Calculated properties

We ran DFT (PBEsol) on PtAl$_2$ (platinum dialuminide) (Fm-3m) (fluorite-type structure, under a constant hydrostatic pressure of 4 GPa, in tension along [111], other stresses relaxed, stress and strain counted from the hydrostatic state) (remark: past the first instability in r2SCAN) and found that its tensile Cauchy stress σ at a strain of 30% is 19.9 GPa, its tensile Cauchy stress σ at a strain of 32.5% is 20.4 GPa and its tensile Cauchy stress σ at a strain of 35% is 19.8 GPa.
We ran DFT (r2SCAN) on a Zn atom (bonded to 4 O; 3.23 Å from the defect) at an O vacancy with one H 2.4 Å away (charge -1; as H on metal; the missing O was bonded to 1 Ga and 2 Zn; the metals nearest to the vacant site are Ga at 1.4 Å, Zn at 1.6 Å, Zn at 1.7 Å, Ga at 3.3 Å and Ga at 3.4 Å) in amorphous Ga-Zn mixed oxide with a molar Ga-to-Zn ratio of 1:1 (remark: such values missed their lab check; a learned potential made the glass; metals trap two of the electrons) and found that its ⁶⁷Zn quadrupolar coupling constant C_Q is 18.8 MHz and its η (EFG) is 0.88.
When SiH$_2$I$_2$ adsorption on GaN(0001) covered by OH on 0.75 and H$_2$O on 0.25 of the top Ga atoms (coverage 0.95 per nm², intact) is calculated with r²SCAN+rVV10 (remark: the slab has an unscreened polarization field; the surface is metastable, as it has a lower form; at best metastable, as a reacted form is lower in r2SCAN+rVV10; a bond of the surface opens), the energy cost of deforming the surface to its adsorbed geometry is 1.46 eV, the adsorbate preparation energy is 2.18 eV, the adsorbate-surface interaction energy relative to the deformed fragments is -4.48 eV, the change in nonlocal dispersion energy on adsorption is -0.49 eV, the change in zero-point vibrational energy on adsorption is 0.07 eV and the highest harmonic wavenumber of the adsorbate is 2215 cm^-1.
We ran rev-vdW-DF2 on Rh(100): O$_2$* → 2 O* (remark: not checked against measurements) and found that its ΔE$_r$ (each adsorbed species calculated separately) is -2.43 eV.
When the recoil ejection of HfF4 from the surface of reconstructed m-HfO$_2$(001) (initially bare) with 5.7 per nm² of O→2 F substitutions (kick along the outward normal to the group HfF4 as a whole with ligands that it shared with its neighbours, which has 3 Hf-O and 3 F-Hf bonds to the surface and whose Hf lies 1.69 Å below the highest atom, 1.06 nm² cell at 0 K) is calculated with r²SCAN+rVV10 on r²SCAN geometries (remark: not checked against measurements), the E$_{removal}$ (neutral HfF$_4$ to infinite separation, unrelaxed) is 11.26 eV.
We ran ωB97M-V/SMD//B3LYP-D4 on the aqueous cleavage of the Si-Si bond of Si(OH)3-Si(GeH3)3 (a cluster model of SiGe) by HF2⁻ (3 further explicit waters, etchant at 1 mol/L, associative path) (remark: this method missed its lab check) and found that its electronic energy of the pre-reaction complex with respect to the separated reactants is -62.6 kJ mol⁻¹, its electronic energy change from the separated reactants to the first transition state (forming the Si-F bond) is -26.3 kJ mol⁻¹, its electronic energy of INT1 (adduct) relative to the isolated reactants is -52.6 kJ mol⁻¹, its ΔE$_{el}$(separated reactants → IM2, bond broken and new group on the central atom) is -62.8 kJ mol⁻¹, its third transition-state electronic energy for 2 hydrogen transfers, referenced to infinitely separated reactants is -35.9 kJ mol⁻¹ and its E$_{elec}$(PC) rel. to isolated reactants is -165.7 kJ mol⁻¹.
We ran HSE06 on r²SCAN geometries on an O atom (bonded to 1 In, 1 Ga and 2 Zn; 2.84 Å from the defect) at an O vacancy with one H 2.6 Å away (charge -1; as H on metal; the missing O was bonded to 2 In and 1 Zn; the metals nearest to the vacant site are In at 1.5 Å, In at 1.9 Å, Zn at 3.3 Å, Zn at 3.4 Å and Zn at 3.5 Å) in low-density non-crystalline InGaZnO$_4$ (mass density 5.53 g/cm³) (remark: such values missed their lab check; a learned potential made the glass; the structure isn't a minimum in HSE06; metals trap two of the electrons, and in HSE06 such forms are almost never as stable as charge +1; the sign means little, as η is near 1) and found that its ¹⁷O quadrupolar coupling constant C_Q is -2.32 MHz.
When Al on Zn's site next to Al on Zn's site in ZnTe (F-43m) (charge 0, Cs symmetry, local vibrational mode: the 3rd highest of 5) is calculated with DFT (r2SCAN), the wave number within the harmonic approximation is 299 cm^-1 and the harmonic vibrational frequency (64-site supercell, single k-point) is 297 cm^-1.
When Ni(iPr-dad)2 adsorbed on Al/Ni-terminated NiAl(110) precovered with 7.3 CH3 per nm² (1.64 nm² cell, iPr-dad: 1,4-diisopropyl-1,4-diazabutadiene) is calculated with optB88-vdW//rev-vdW-DF2 (remark: the same calculation in rev-vdW-DF2 missed its lab check on clean surfaces), the E$_{ads}$ (negative if bound) is -1.05 eV and the adsorption energy difference from the bare surface (positive if weaker) is 0.34 eV.
We ran r²SCAN on r²SCAN+rVV10 geometries on an M-phase (P21/c) ZrO$_2$ (-111) film with 6 layers of metal ions and vacuum on both sides (bare, doped with 2 In for Zr and 1 O vacancy per 44 Å² cell, dopants in the outermost cation layer) (remark: not checked against measurements) and found that its solution energy per In, taking up bixbyite In$_2$O$_3$ and giving off monoclinic ZrO$_2$ is 0.192 eV per In and its change in vacuum-level offset upon doping (face nearer the dopants minus far face) is -0.49 eV.
When a surface C atom (bonded to 3 C, and to O of the adsorbate; level with the adsorbate-free surface's top heavy atom) beside reacted atomic O (turned into OH (with H from the slab, on C)) on diamond(111) face saturated with one H per topmost C atom (coverage 1.14 per nm²) is calculated with PBEsol ΔSCF on r²SCAN+rVV10 geometries (remark: other products may be lower), the C 1s core-level binding energy (CLBE, from the surface's pre-adsorption vacuum level, aligned to one measured peak) is 289.90 eV and the E$_B$(C 1s) − E$_B$(substrate C 1s) is 1.53 eV.
We ran r²SCAN+rVV10 on the reaction OH* + N2H4 → NHNH2* + H2O (surface group's replacement) on hydroxylated α-Al2O3(0001), with 15.3 bridging OH per nm² (1.37 nm² cell) (remark: not checked against measurements) and found that its initial-state adsorption energy ΔE$_{ads}$ (negative if energetically favourable) is -0.69 eV and its overall reaction energy at the most favourable site found (isolated reactants → isolated products) is 0.69 eV.
When an ordered alloy with oxygen at a site fraction x = 1/8 on the nitrogen sublattice of AlN (aluminum nitride) (P6$_3$mc) (wurtzite structure, neutral Al8N7O cell of symmetry Cm, in shear on (10-10) along [-12-10], other stresses relaxed) is calculated with DFT (r2SCAN) (remark: the cell distorts with no load, and only one orientation of that was followed), the total magnetic moment per 16-atom cell at 0% shear strain is 0.99 μ_B, the total magnetic moment per 16-atom cell at 1.4% shear strain is 1 μ_B, the total magnetic moment per 16-atom cell at 3.5% shear strain is 1 μ_B, the total magnetic moment per 16-atom cell at 7% shear strain is 1 μ_B, the total magnetic moment per 16-atom cell at 10.5% shear strain is 1 μ_B and the total magnetic moment per 16-atom cell at 14% shear strain is 1 μ_B.
We ran RPBE//rev-vdW-DF2 on the surface reaction H$_2$* + Br* → HBr* + H* on the Si-terminated Mo$_5$Si$_3$(110) surface (remark: not checked against measurements) and found that its ΔE$_r$ (each adsorbed species calculated separately) is 0.95 eV.
We ran r²SCAN on r²SCAN+rVV10 geometries on a C atom (in C10H28GeO2SbSi2; bonded to 3 H and C; one of 2 alike) of the adsorbed product of the step O-Ge(OEt)3* + Sb(SiMe3)3 → O-Ge(OEt)2(Sb(SiMe3)2)* + SiMe3(OEt) (earlier: Ge(OEt)4 binds at O-H and loses OEt as EtOH) on α-cristobalite SiO$_2$ (101) with silanol number α$_{OH}$ = 4.9 nm⁻² (single silanols) (coverage 0.61 per nm²) (remark: the product may have lower forms; less sure, as electrons probably drifted into a level that the hole pulls down) and found that its final-state Bader charge of C, including the core-hole charge is -1.11 e and its adsorbate's uptake of Bader electrons in response to core ionisation (overstates the charge transfer) is 0.06.
We ran DD-RSH-CAM on the Cl$_{i}$ defect in Ga$_7$AlAs$_8$ (F-43m) (an ordered alloy) (remark: a lower state may be missing; spin-orbit coupling matters here, and is left out; this method missed its lab check) and found that its transition level (+1/-1) above E$_v$ is 0.96 eV and its transition level (+1/-1) below E$_c$ is 0.75 eV.
When N_O near the a-Al$_2$O$_3$/a-InGaZnO$_4$ interface (2.7 Å into the amorphous InGaZnO4 from interface 2, at a site bonded to 1 Ga + 2 In + 1 Zn) is calculated with TASK (remark: one site in one model; a nearby site is lower; a lower state of another sort isn't counted; includes a wider rearrangement of the stack; an unsure charge correction; the same calculation in HSE06 missed its lab check), the effective correlation energy U_eff at charge state +2 is 0.20 eV.
We ran DFT (r2SCAN) on BAs (F-43m) with a substitutional cadmium concentration of 1.1×10²¹ cm⁻³ (3.12% of the boron sublattice) (periodic array of neutral dopants, at the undoped r2SCAN lattice, no spin-orbit coupling) (remark: the same calculation in HSE06 missed its lab check) and found that its rigid-band m*$_{opt}$ of the dopant-free host at matched hole concentration is 0.347 m0 and its ħω_p (unscreened, undoped host in the RBA, equal hole density) is 2.13 eV.
We ran ωB97M-V/SMD//B3LYP-D4 on cleavage of the SiH$_2$-Si back bond (the Si-Si bond) by aqueous HF and H$_3$O⁺ on an edge of a ten-atom Si cluster capped with H, representing a Si(100) face (3 further explicit waters, etchant at 1 mol/L, its parts already together, direct path with no adduct) (remark: this method missed its lab check) and found that its ΔG‡ at 25 °C (maximum rise in G from the reactants or any prior minimum) is 129.0 kJ mol⁻¹ and its log10 of the reaction rate per bond in 1/s from the Eyring equation at 25 °C with the preassociated etchant complex at 1 M is -9.8.
When gaseous Ta(NtBu)(NMe2) (name: (tert-butylimido)(dimethylamido)tantalum) is calculated with G0W0@ωB97X-D3(BJ)//ωB97X-D3(BJ) (remark: not checked against measurements), the binding energy of occupied level 1, counted from the highest, with levels of like energy grouped is 6.2 eV, the binding energy of occupied level 2, counted from the highest, with levels of like energy grouped is 9.1 eV, the binding energy of occupied level 3, counted from the highest, with levels of like energy grouped is 9.3 eV, the binding energy of occupied level 4, counted from the highest, with levels of like energy grouped is 12.0 eV, the binding energy of occupied level 5, counted from the highest, with levels of like energy grouped is 12.1 eV and the binding energy of occupied level 6, counted from the highest, with levels of like energy grouped is 12.3 eV.
When the (Sn$_{Si}$–Cu$_{i}$) defect complex in diamond cubic silicon (charge 0, spin 1/2, about C2v symmetry, nucleus: Si with 4 Si at 2.36 to 2.38 Å and 1 Cu at 2.77 Å, 2.77 Å from the atom with the most spin) is calculated with r²SCAN on HSE06 geometries (remark: probably depends on the cell's size; the isotropic part lacks core polarization), the Fermi-contact hyperfine coupling a for silicon-29 is -26.5 MHz and the ²⁹Si anisotropic hyperfine parameter b (with A∥ = a + 2b) is -0.41 MHz.
When interstitial Mn in zinc-blende ZnS (F-43m) (with the pure elements as reservoirs) is calculated with rev-vdW-DF2 with HSE06 band edges (remark: a lower state may be missing; not checked against measurements), the formation energy ΔE$_f$ with the Fermi level at the center of the bandgap is 2.20 eV and the most stable charge state with the Fermi level at midgap is 2 e.
When the gas-phase dissociation CrO2Et2 → Cr(O)Et2 + O is calculated with r²SCAN-D4//ωB97X-D3(BJ) (remark: not checked against measurements; the double hybrid and the other functionals disagree), the bond dissociation energy at 0 K is 5.89 eV.
We ran DFT (r2SCAN) on SiGe (F-43m) with Cd on 3.12% of the Si sites (7.3×10²⁰ cm⁻³) (ordered alloy, periodic array of neutral dopants, at the undoped r2SCAN lattice, no spin-orbit coupling) (remark: not checked against measurements; its carriers are neither clearly free nor bound; the valence band edge is ill-defined) and found that its dopant-induced energy shift of the lowest-lying state split from the valence-band edge is -0.528 eV, its spectral weight w of the lowest-lying state split from the VB edge is 29 %, its dopant-induced energy shift of the second-lowest-lying state split from the valence-band edge is 0.353 eV and its spectral weight (SW) of the second lowest of the levels split from the top of the valence band is 69 %.